Computed values

formula, symmetry, case, method, remark, result
amorphous In-Ga oxide (In:Ga = 1:5), -, "Ga atom (bonded to 4 O; 3.93 Å from the defect) at an O vacancy (charge 0; the missing O was bonded to 1 In and 2 Ga; nearest metals In at 1.5 Å, Ga at 1.8 Å, Ga at 2.5 Å, Ga at 3.4 Å and Ga at 3.7 Å)", r²SCAN, not checked against measurements; a learned potential made the glass; with the core hole its sign may differ, initial-state Ga 1s binding energy relative to the average for gallium in the defect-free film -0.09 eV; defect-induced initial-state shift in the Ga 1s binding energy of the same atom -0.31 eV
gas-phase reaction CH3NC(CH3)NCH2 → CH3CNCH3 + CH2N, -, -, a collision-limit estimate on PBE0-D3(BJ) with Lindemann falloff, not checked against measurements, upper-limit log10 k (k in s⁻¹) at 300 °C with 100 Pa of N2 as bath gas -8.6
non-crystalline SiO2 with 4.1 surface OH groups per square nanometer, -, "MoOCl4 adsorbed on a full inhibitor layer of (dimethylamino)trimethylsilane (bound by SiMe3(NMe2) + H* → SiC3H9* + C2H7N; 2.8 per nm²), 10 Pa gas pressure, 1.45 nm² cell", transition-state theory on optB88-vdW//r2SCAN+rVV10, not checked against measurements; one patch of a glass that a learned potential made; the slab has a lower form; with estimated vibrations, "log10 θ_eq of the intact molecule at 400 °C, neglecting reactions -8.5"
gaseous Sn(allyl), -, name: (allyl)tin, ωB97M-V//ωB97X-D3(BJ), -, "energy change on structural relaxation of the cation after vertical ionization -0.06 eV; E(anion, rearranged minimum) − E(anion, neutral geometry) -0.33 eV"
the reaction 15 CoSi2(s) + Co(EtCp)2(g) → 16 CoSi(s) + 14 SiC(s) + 9 H2(g), -, -, optB88-vdW//rev-vdW-DF2, "this method missed its lab check, putting depositions too far uphill", "electronic energy change of the reaction, ΔE -7.06 eV; Gibbs free energy change at 200 °C for gaseous reactants and products each at 1 bar -12.35 eV; Gibbs free energy change at 300 °C for gaseous reactants and products each at 1 bar -13.06 eV; Gibbs free energy change at 400 °C for gaseous reactants and products each at 1 bar -13.76 eV"
gas-phase reaction Nb(NtBu)Br3 → Nb(NtBu)Br2 + Br, -, -, CCSD(T)//PBE0-D3(BJ), not checked against measurements, ΔH_diss(298 K) of the bond 378.9 kJ mol⁻¹
wurtzite AlN co-doped with Zn (16.7% of cation sites) and Ti (16.7% of cation sites), -, "(0001) film, biaxial strain ε = +2%, one Al32Zn8Ti8N48 quasirandom cell, no domain walls", r2SCAN+rVV10, not checked against measurements, second-order elastic constant C11 315 GPa; second-order elastic constant C12 123 GPa; second-order elastic constant C13 117 GPa; second-order elastic constant C33 239 GPa; second-order elastic constant C44 105 GPa
c-indium oxide, -, "vacancy-F pair (VIn–FO), charge -1, spin 1/2, on the In site with 6 O at a mean 2.19 Å, about C1 symmetry, nucleus: In with 6 O at 2.08 to 2.22 Å, 2.17 Å from the atom with the most spin", HSE06, this charge is never the stable one; the isotropic part lacks core polarization, ¹¹⁵In isotropic hyperfine constant -105 MHz; anisotropic ¹¹⁵In hyperfine interaction constant b (A∥ = a + 2b) -3.01 MHz
"slab model of the monoclinic Hf0.5Zr0.5O2 (001) surface (P21/c, free-standing, 6 cation layers)", -, "hafnium and zirconium occupying alternate planes, 1 HF added to each face of the 27 Å² cell", HSE06 on r2SCAN+rVV10 geometries, not checked against measurements; sensitive to the arrangement of H, "magnitude of the vacuum-level step across the film 0.10 eV; change in ionization potential relative to the bare film (from the bulk VBM, averaged over both surfaces) 0.19 eV"
NbSi2 (niobium disilicide), "P6_222, No. 180", vacancy on the Si sublattice (VSi), PBEsol + dilute-defect thermodynamics, not checked against measurements, effective E_f of the defect in stoichiometric material at low T 2.48 eV
amorphous In-Ga-Zn oxide (In:Ga:Zn = 4:2:3), -, "O atom (neighbours Ga at 1.83 Å (which has 4 O), Zn at 1.88 Å (4 O), In at 2.02 Å (5 O)), defect-free, quenched sample 2", r²SCAN, not checked against measurements; a learned potential made the glass, initial-state O 1s binding energy relative to the average for oxygen in the defect-free film 0.03 eV
zinc-blende indium phosphide, -, "substitutional Ta on the In site (TaIn), charge q = 0, 2S = 2", PBEsol (partly with r2SCAN force constants) + T-matrix and Boltzmann transport, "the same calculation in r2SCAN missed its lab check; leaves out scattering by the defect's spin or reorientation; from a small supercell, whose images affect the defect strongly", lattice thermal conductivity at room temperature for a defect concentration of 1 × 10¹⁷ cm⁻³ 51.1 W m⁻¹ K⁻¹; κ_L at room temperature with 1 × 10¹⁸ defects/cm³ 50.5 W m⁻¹ K⁻¹; phonon contribution to the thermal conductivity at room temperature with 1 × 10¹⁹ defects per cm³ 46.0 W m⁻¹ K⁻¹; lattice contribution to the thermal conductivity at room temperature with 1 × 10²⁰ defects per cm³ 29.3 W m⁻¹ K⁻¹; lattice thermal conductivity (LTC) with 1 × 10^21 defects/cm^3 at room temperature 13.0 W m⁻¹ K⁻¹
a free-standing (10-10) film of 6 cation layers cut from wurtzite (P63mc) AlN, -, "2×1 cell, with 3 H2O taken up on each face per 31 Å² cell", r2SCAN+rVV10, not checked against measurements, "average Bader charge per cation in cation layer 1 from each surface, both sides averaged 2.45 e; average Bader charge per cation in cation layer 2 from each surface, both sides averaged 2.42 e; average Bader charge per cation in cation layer 3 from each surface, both sides averaged 2.42 e"
monoclinic hafnium oxide, "P2_1/c, No. 14", "Be in an interstitial position (Be(i)), in the lowest-energy configuration along its migration path", HSE06, a rival form or path lies close; not checked against measurements, "lowest principal value of the force dipole tensor at defect charge q = +2, Fermi level at the top of the valence band (positive when it dilates the crystal) -3.0 eV; middle eigenvalue of the elastic dipole tensor, charge state +2, E_F at the valence band maximum (positive for lattice expansion) 5.0 eV; largest elastic dipole eigenvalue at charge +2, Fermi energy at the valence-band maximum (positive if the lattice expands) 13.5 eV"
CCHCHCC(C)O(ads) → CHCHCC(C)O(ads) + C(ads) on Ir(211), -, -, rev-vdW-DF2, this method missed its lab check, forward activation barrier from the adsorbed reactant 1.22 eV
amorphous TiO2 with 4.1 OH per nm², -, "reaction O-[C6H11]* + HfCl4 → O-HfCl3* + [C6H11]Cl at a full inhibitor layer of 3-hexyne (bound by hexyne + H* → C6H11*; 2.7 per nm²), less one molecule per cell,, 1.46 nm² cell", optB88-vdW//r2SCAN+rVV10, not checked against measurements; one patch of a glass that a learned potential made; the separated products may be too high, reaction energy from the separated reactants to the separated products -0.04 eV